Calculations on the band of the O-H stretch of OH bonded to Si and Sn (one mode per cell) at the reacting site before the step Sn-O-H* + HfCl4 → Sn-O-HfCl3* + HCl (earlier: SnCl4 binds at O-H and loses Cl as HCl, then H2O replaces the grafted group's Cl with OH, releasing HCl (three times)) on α-cristobalite SiO2(101) surface with 4.9 single silanol groups per nm² (1.6 nm² cell) with r2SCAN+rVV10 (remark: such values missed their lab check in r2SCAN+rVV10) yield a harmonic vibrational wavenumber ν̃ of 3704 cm^-1, a Morse estimate of the anharmonic vibrational wave number of 3515 cm^-1 and a harmonic freq. (deuterated, H → D) of 2696 cm^-1.
Calculations on the band of the antisymmetric N-H stretch of weakly hydrogen-bonded NH2 bonded to Si (one mode per cell) at the reacting site after the step N-H* + Si(nPr)(OMe)3 → N-Si(nPr)(OMe)2* + MeOH on β-Si3N4(0001) with NH2 and NH coverages of 6.0 and 6.0 nm⁻² (1.5 nm² cell) with rev-vdW-DF2 (remark: such values missed their lab check in r2SCAN+rVV10; the product may have lower forms) yield a harmonic vibrational wavenumber ν̃ of 3490 cm^-1.
With PBEsol at r2SCAN's lattice, we obtain for La on Hf's site next to interstitial H in monoclinic HfO2 (space group P21/c) (charge -2, C1 symmetry, local vibrational mode: the 3rd highest of 3) a harmonic wavenumber for a supercell of 96 lattice sites with single-k-point sampling of 931 cm^-1.
Calculations on the band of the Ga-O stretch of OH bonded to Ga (one mode per cell) at the reacting site before the step O-H* + O-SiH2(NHtBu)* → (O)2SiH2* + tBuNH2 (earlier: SiH2(NHtBu)2 binds at O-H and loses NHtBu as tBuNH2) on amorphous InGaZnO4 with 6.9 OH per nm² (1.2 nm² cell) with rev-vdW-DF2 (remark: such values missed their lab check in r2SCAN+rVV10; one small patch, and a learned potential made the glass) yield a harmonic vibrational wavenumber ν̃ of 586 cm^-1.
With r2SCAN+rVV10, we obtain for the band of the antisymmetric deformation of CH3 bonded to O (6 modes per cell) at the reacting site after the step Si-H* + Hf(OMe)4 → Si-Hf(OMe)3* + MeOH on (2×1)-reconstructed Si(100) surface with each dimer atom capped by a single H (1.2 nm² cell) (remark: the product may have lower forms) an intensity-weighted average harmonic wavenumber of 1482 cm^-1 and a harmonic freq. (deuterated, H → D) of 1068 cm^-1.
With rev-vdW-DF2, we obtain for the band of the antisymmetric deformation of CH3 bonded to N (2 modes per cell) at the reacting site after the step NMe2* → NMe* + CH3* (earlier: NMe2 is adsorbed alone) on clean (110) surface of molybdenum (1.1 nm² cell) (remark: such values missed their lab check in r2SCAN+rVV10; the product may have lower forms) an intensity-weighted average harmonic wavenumber of 1419 cm^-1.